First-principles data

V_O with added N near the a-SiO₂/a-InGaZnO₄ interface (model 2), 5.7 Å into the a-SiO₂ from interface 1 by HSE06 hybrid DFT (remark: one site in one model; this method missed its lab check) -> isotropic N-14 hyperfine coupling of the atom with the most spin (charge state 0) 22.5 MHz